First-principles data

- interstitial O at the metastable form of the coincidence interface of Si-terminated NiSi2(111) with N-terminated TiN(111), one solute atom per 0.88 nm², matched at 7:12 surface cells, rotated by 10.9°, TiN strained by -2.8% and -2.8%: DFT-PBEsol (remark: not checked against measurements; an idealized interface, with no sites tried inside the TiN; the clean interface may be only metastable) E_seg,min (bulk interstitial reference in NiSi2, negative = bound) -1.42 eV
- H interstitial at the NiSi2(111)/3C-SiC(111) coincidence interface with both sides Si-terminated, one solute atom per 1.13 nm², matched at 9:13 surface cells, rotated by 13.9°, SiC strained by 2.9% and 2.9%: DFT-PBEsol (remark: not checked against measurements; an idealized interface, with no sites tried inside the SiC) E_seg,min (bulk interstitial reference in NiSi2, negative = bound) -1.14 eV
- interstitial N at the metastable form of the coincidence interface of Si-terminated NiSi2(111) with O-terminated α-quartz SiO2(0001), one solute atom per 0.88 nm², matched at 7:4 surface cells, rotated by 19.1°, SiO2 strained by 2.4% and 2.4%: RPBE (remark: not checked against measurements; an idealized interface, with no sites tried inside the SiO2; the partner has distorted; the clean interface may be only metastable) E_seg,min (bulk interstitial reference in NiSi2, negative = bound) -2.50 eV
- interstitial N at the Σ5 (210)[001] STGB in CaF2-type NiSi2, one solute atom per 1.30 nm²: RPBE (remark: not checked against measurements) E_seg,min (bulk interstitial reference in NiSi2, negative = bound) -2.26 eV